Calculated properties

Lu2Ni2Ge (Immm) / r²SCAN / E_f -0.6 eV per atom
NaSrSb (P-62m) / r²SCAN / E_f -1.0 eV per atom